HSE06 predicts that orthorhombic Fe<sub>4</sub>SbAs in Imma has a DOS within ~0.4 eV of E<sub>F</sub> of 0.333 states/eV per atom, a spin polarization around the Fermi energy of -24.19 %, a maximum spin magnetic moment on a single atom of 3.239 μ_B and a Fe<sub>2</sub>As–Fe<sub>2</sub>Sb mixing energy (P4/nmm endmembers as reference) of 31.27 meV per atom. PBEsol gives trigonal HfV<sub>2</sub>C<sub>3</sub> in P-3m1 a B<sub>0</sub> of 293 GPa.